Calculated properties

Compound	System	Functional	Remark	E − E$_V$ of amorphous InGaZn$_4$O$_7$ for the vertical +5 → +4 transition [eV]	Reorganization energy in the final charge state, q = +5 → +4 [eV]	E − E$_V$ of amorphous InGaZn$_4$O$_7$ for the vertical +4 → +5 transition [eV]	Reorganization energy in the final charge state, q = +4 → +5 [eV]	ΔQ between the relaxed geometries of charge states +5 and +4 [amu^½ Å]
N_O defect near the interface between amorphous HfO$_2$ and the amorphous InGaZn$_4$O$_7$ beneath it	2.8 Å deep in the a-HfO$_2$ layer measured from interface 2, bonded to 3 Hf and 1 Zn	DFT-HSE06	one site in one model; a metastable level; includes a wider rearrangement of the stack; not converged with the cell's size; this method missed its lab check	3.29	1.38	0.39	1.52	5.0